Within MACE-MPA-0+D3(BJ) (machine-learned potential), AlLuO3 [P21/m] is found to have an E_form of -3.42 eV per atom.